First-principles data

According to PBEsol+D3(BJ), Mg2Zn2S3Se (Pm) (+0.8% uniaxial strain along [010]) has a theoretical VBM–CBM gap of 2.34 eV.

According to DD-RSH-CAM, MgZn3S3Se (P3m1) (on the lattice of CdZn3S3Se) has a theoretical VBM–CBM gap of 3.39 eV.

According to DFT-HSE06, MgZn4Se5 (I-4m2) (-4.5% biaxial strain in the (001) plane) has a theoretical VBM–CBM gap of 2.62 eV.

At the DFT-PBEsol level, Fe2Si (P-3m1) (-0.5% biaxial strain in the (0001) plane) shows a theoretical VBM–CBM gap of 0.00 eV.

At the DFT-HSE06 level, MgZnTe2 (I-42d) shows a theoretical VBM–CBM gap of 2.73 eV.

In experiments on unstrained FeS (phase not stated), the band gap is 0.1 eV. At the PBEsol+DMFT level, FeS (P4/nmm) (+2% uniaxial strain along [100]) shows a theoretical VBM–CBM gap of 0.00 eV.

At the DFT-HSE06 level, In3GaN2As2 (Cmm2) shows a theoretical VBM–CBM gap of 0.00 eV.

At the DFT-HSE06 level, Rb2Pt3Te4 (Fmmm) (on the lattice of Cs2Pt3Te4) shows a theoretical VBM–CBM gap of 1.55 eV.

According to TM, Mn3Mo (Immm) (-1.6% biaxial strain in the (001) plane) has a theoretical VBM–CBM gap of 0.00 eV.

At the DFT-HSE06 level, CsK2YNb2O8 (P-3m1) shows a theoretical VBM–CBM gap of 5.96 eV.

According to HSE12, Sn2ZrS4Se2 (P3m1) has a theoretical VBM–CBM gap of 1.50 eV.

At the HISS level, Sr2K2NiO2Te2 (I4/mmm) (remark: not the ground state) shows a theoretical VBM–CBM gap of 2.03 eV.

According to TASK, CdInGaSe2Te2 (C2) (+1.2% uniaxial strain along [001]) has a theoretical VBM–CBM gap of 2.07 eV.

At the DFT-PBEsol level, Al6P5As (P3m1) (at 1 GPa) shows a theoretical VBM–CBM gap of 1.13 eV.

At the DFT-HSE06 level, YAsTe (P4/nmm) (at 4.5 GPa) shows a theoretical VBM–CBM gap of 0.00 eV.

At the PBE0 level, Na4AuIBrCl (P2/m) (-1.6% uniaxial strain along [001]) shows a theoretical VBM–CBM gap of 3.55 eV.